Simulation summary

r2SCAN predicts that a thin (111)-oriented layer of cadmium fluoride (≈10 Å thick, F → Br substitution at the outermost F sites) has a VBM depth below vacuum of 7.5 eV.
PBE predicts that PdPt₇GeSi₇ (P1) (remark: doubtful: it includes the strain energy of another functional's geometry) has a formation energy per atom of -0.6 eV per atom.